AgPtW (P4/nmm, tetragonal) | DFT (PBEsol) | bulk modulus B0 214 GPa